Computed values

Calculations on CuIn6Sb2 (copper indium antimonide) [P-62m] with DFT (PBEsol) yield a volume per atom of 24.4 A^3/atom.

Calculations on the La-Pd-Pt-Ga compound La2Pd5PtGa [Cm] with MACE-MPA-0 (machine-learned potential) yield a volume per atom of 19.5 A^3/atom.

With r2SCAN+D3(BJ), we obtain for the Zr-Cu compound Zr8Cu [I4/mmm] a volume per atom of 21.4 A^3/atom.

Calculations on MgBe2P2 [P-3m1] with SOGGA yield a volume per atom of 14.0 A^3/atom.